Calculated properties

## aluminum nitride in P63mc, H interstitial at the a+c mixed threading dislocation core, Burgers vector b = 1/3⟨11-23⟩, ξ ∥ [0001], glide plane (1-100), most stable core structure found, defect spacing of 10.0 Å along the dislocation line
HSE06 on r2SCAN geometries results
remark: not checked against measurements
most stable charge state at the dislocation core with the Fermi level at mid-gap: 1 e
stable q (bulk site, EF − EV = Eg/2): 1 e
ε(+1/-1) − E_VBM,bulk at the core: 3.29 eV
ε(-1/-2) − E_VBM,bulk at the core: 4.10 eV
ε(-2/-3) − E_VBM,bulk at the core: 4.11 eV
(+1/-1) transition level above the bulk valence band maximum for the defect in bulk material: 3.23 eV

## Na_i in amorphous Sc2O3, EF = E_CBM − Eg/2
PBEsol on r2SCAN geometries results
remark: not checked against measurements; a learned potential made the glass
equilibrium charge state: 1 e

## an extra Mo atom in amorphous GeSe, Fermi level at mid-gap
r2SCAN meta-GGA results
remark: not checked against measurements; a learned potential made the glass; no lower charge was tried
equilibrium charge state: 0.00 e

## isolated Co atom dissolved in a-SiO2 (OH:Si = 1:6), EF = E_CBM − Eg/2
DD-PBE0 on r2SCAN geometries results
remark: not checked against measurements; the glass is a bond-switching model
equilibrium charge state: 2 e